First-principles data

At the MACE-MPA-0 (machine-learned potential) level, a neutral Ba vacancy defect (Vac_Ba) in Ba4SrB3N6 (Im-3m) (28-site supercell, all Δμ = 0 relative to the elemental phases) shows a defect formation enthalpy ΔH_f of 1.6 eV.
At the HSE06 hybrid DFT level, a substitutional Sn impurity at the As site (Sn_As) (next to 4 Al) in GaAl3PAs3 (Amm2) (1 in every 18 substituted) (remark: doubtful: it includes the strain energy of another functional's geometry) shows an energy of substitution of 3.2 eV.